r2SCAN+rVV10 predicts that an orthorhombic Sr2Si(100)/tetragonal MgTa2O6(101) stack has a work of separation W_sep of 1.03 J m-2, a d_min (film–substrate) of 2.38 angstrom and an interface dipole (ID) of -1.49 eV.
r2SCAN+rVV10 predicts that a cubic ScSb(100)/hexagonal LaSeF(10-10) stack (remark: this method failed a lab check: work of separation) has a work of separation W_sep of 0.876 J m-2.